DFT results

r²SCAN+U gives monoclinic Cs2BaCo2O6 in C2/m, monoclinic a net magnetization of 0.00 Bohr magnetons per atom.

r²SCAN+U gives trigonal TlPbFeF6 in P3, trigonal an energy offset ΔE to the next same-spin valence band of 0.07 eV.

r2SCAN meta-GGA predicts that tetragonal La4Y5 in I4/mmm, tetragonal has a compression modulus of 30 GPa.

r²SCAN+rVV10 predicts that monoclinic Pr3RuI3 in P2_1/m, monoclinic has a minimum Pr–Ru interatomic distance of 2.67 Å and a minimum Pr–I interatomic distance of 3.23 Å.

r²SCAN+rVV10 predicts that CsRbHfBr6 in P-31c has an occupied Br 4p band center relative to the valence band maximum of -1.26 eV.

HSE06 hybrid DFT predicts that monoclinic C6H16N4O6 in P2_1/c, monoclinic has a calculated electronic band gap of 5.63 eV.

r²SCAN+U+rVV10 predicts that cubic Tl2CuCrBr6 in Fm-3m, cubic has a modulus of the bromine nuclear quadrupole coupling e²Qq/h of 232 MHz and a max. NQR freq. (Br) of 116 MHz.

r²SCAN+U predicts that triclinic La4MgMo2O12 in P-1, triclinic has an electric field gradient V_zz at Mg of -0.76 ×10²¹ V/m², an EFG asymmetry (Mg) of 0.69, a modulus of the magnesium nuclear quadrupole coupling e²Qq/h of 3.64 MHz and a max. NQR freq. (Mg) of 1.01 MHz.